Calculated properties

SrTi2ZrO6 (strontium titanium zirconium oxide) (#123) was studied in GGA-PBEsol, where its E_f equals -2.88 eV/atom.
CrMnS2 (chromium manganese sulfide) (#123) was studied in GGA-PBE (remark: doubtful), where its E_f equals 0.33 eV/atom.
TaNbC (P-3m1) was studied in LDA, where its E_f equals -0.60 eV/atom.
cubic CaVO3 (#221) was studied in GGA-PBE (remark: doubtful: it includes the strain energy of another functional's geometry), where its E_f equals -2.65 eV/atom.
Within GGA-PBE, Ti2Si3C5 (#160) is found to have an E_f of -0.14 eV/atom.
Within LDA, LiSc intermetallic (#129) (ordered P4/nmm structure with 50% unlike-atom pairs) (remark: doubtful: it includes the strain energy of another functional's geometry) is found to have an E_f of 0.19 eV/atom.
Within GGA-PBE, K2Te3 (potassium telluride) (#62) (remark: doubtful: it includes the strain energy of another functional's geometry) is found to have an E_f of -0.70 eV/atom.
AlB2P3 (#38) was studied in MACE-MPA-0 (machine-learned potential) (remark: doubtful: it includes the strain energy of another functional's geometry), where its E_f equals 0.12 eV/atom.
Ge2Ga2S5 (#164) was studied in LDA, where its E_f equals -0.53 eV/atom.
Within GGA-PBE, ordered AlP0.75As0.25 (#166) (remark: doubtful: it includes the strain energy of another functional's geometry) is found to have an E_f of -0.31 eV/atom.
Within revPBE, HfMoN2F2 (P-4m2) is found to have an E_f of -1.61 eV/atom.
PdIn2 (R3m) was studied in vdW-DF-cx (remark: doubtful: it includes the strain energy of another functional's geometry), where its E_f equals -0.21 eV/atom.
Ru2Pd5Ge2Si2 (#156) was studied in WC (remark: doubtful: it includes the strain energy of another functional's geometry), where its E_f equals -0.32 eV/atom.
Within rVV10, AlBN2 (#187) is found to have an E_f of -0.50 eV/atom.
MoReSe4 (P-6m2) was studied in r²SCAN (remark: doubtful: it includes the strain energy of another functional's geometry), where its E_f equals -0.41 eV/atom.
Within r²SCAN, ordered Na0.5Li0.5O (#156) is found to have an E_f of -1.28 eV/atom.
Sn2CO6 (#21) was studied in GGA-PBE, where its E_f equals -1.06 eV/atom.
Within GGA-PBE, Pb3Zr2TiO9 (lead zirconium titanium oxide) (#38) is found to have an E_f of -2.41 eV/atom.
Within GGA-PBEsol, PbSiH8 (Amm2) is found to have an E_f of 0.27 eV/atom.
Within r²SCAN, CdSnPCl (#156) (remark: doubtful: it includes the strain energy of another functional's geometry) is found to have an E_f of -0.15 eV/atom.
TiNbAlC (titanium niobium aluminum carbide) (#164) (ordered P-3m1 structure with 17% unlike-atom pairs) was studied in r²SCAN, where its E_f equals -0.74 eV/atom.
Ag2ReMoO6 (silver rhenium molybdenum oxide) (#148) was studied in GGA-PBE, where its E_f equals -1.18 eV/atom.
Within r²SCAN+rVV10, Sn2Si6C7Ge (#156) (remark: doubtful: it includes the strain energy of another functional's geometry) is found to have an E_f of 0.20 eV/atom.
PbSrCuO3 (Imm2) was studied in GGA-PBE (remark: doubtful: it includes the strain energy of another functional's geometry), where its E_f equals -1.40 eV/atom.
InGa2P3 (indium gallium phosphide) (#20) was studied in GGA-PBEsol, where its E_f equals -0.32 eV/atom.
Nb3Mo3PtAl intermetallic (#146) was studied in SCAN (remark: doubtful: it includes the strain energy of another functional's geometry), where its E_f equals -0.34 eV/atom.
PbTiO2Te (#107) was studied in r²SCAN+rVV10, where its E_f equals -1.73 eV/atom.
Within PET-OMat-S (machine-learned potential), PdNi3Ge2Si2 (Pm) is found to have an E_f of -0.37 eV/atom.
Within GGA-PBEsol, ZrGeO4 (#115) is found to have an E_f of -2.42 eV/atom.
Experiment gives MoO3 (orthorhombic, Pnma) a formation enthalpy of -745 kJ/mol, or -1.93 eV/atom (298 K). MoO3 (molybdenum oxide) (#63) was studied in r²SCAN+rVV10 (remark: doubtful: it includes the strain energy of another functional's geometry), where its E_f equals -2.09 eV/atom.
Within GGA-PBEsol, La2BiAlO6 (P4/mmm) is found to have an E_f of -2.43 eV/atom.
Within PBEsol+D3(BJ), In7P4As3 (#8) is found to have an E_f of -0.13 eV/atom.